Compound & Symmetry & Case & Method & Remark & Specific surface energy [J/m²] \\
\hline
monoclinic Ir2Ni8Zn(001) slab & No. 12 & film thickness 10.9 Å & optB88-vdW & doubtful: it includes the strain energy of another functional's geometry & 3.07 \\
cubic TiV2Ir(110) slab & No. 216 & film thickness 6.4 Å & HSE06 hybrid DFT & doubtful: it includes the strain energy of another functional's geometry & 2.86 \\
monoclinic Hf3TaNb2C6(010) slab & No. 12 & film thickness 9.6 Å & GGA-PBEsol & - & 3.65 \\
AuCu3-type UAl3(111) slab & - & film thickness 4.9 Å & MS-PBEl & not the ground state; doubtful: it includes the strain energy of another functional's geometry & 1.59 \\
LiLuTe2 & P-3m1 & (11-20) surface, 6.3 Å film & HSE06 hybrid DFT & - & 0.68 \\
Mg3RhPt2In3 & P-62m & (10-10) surface, 20.0 Å film & r2SCAN meta-GGA & doubtful: it includes the strain energy of another functional's geometry & 1.15 \\
tetragonal LiUN2(001) slab & No. 141 & film thickness 11.0 Å & GGA-PBEsol & - & 0.91 \\
tetragonal Ta4Pt5Zn(101) slab & No. 123 & film thickness 5.6 Å & PET-OMat-S (machine-learned potential) & - & 2.16 \\